## low-density amorphous structure of InGaZnO4 at 5.24 grams per cubic centimetre, Ga atom (bonded to 5 O; to 4 O without the defect; 3.47 Å from the defect) at an O vacancy holding one H (charge -1; as H on metal; the missing O was bonded to 1 Ga and 2 Zn; nearest metals Zn at 1.3 Å, Zn at 1.6 Å, Ga at 1.7 Å, In at 3.1 Å and Zn at 3.5 Å)
r2SCAN meta-GGA results
remark: such values missed their lab check; a learned potential made the glass; metals trap two of the electrons, and in HSE06 such forms are almost never as stable as charge +1
nuclear quadrupole coupling constant C_Q of ⁷¹Ga: -19.8 MHz
asymmetry parameter η of the electric field gradient tensor: 0.61